First-principles data

Formula	System	Theory	Remark	q_Bader(attacked Se) [e]	Bader effective charge of the departing Se atom [e]
amorphous GeSe2 network	reaction Se-Se + HCl → Se-Cl + H-Se of one molecule with one Se-Se bond, at one 2.35 Å bond picked as typical, with the attacked Se bonded to 1 Se and 1 Ge, and the leaving Se to 1 Se and 1 Ge at an angle of 99° to the bond, before the molecule comes	r2SCAN+rVV10	a learned potential made the glass	-0.25	-0.20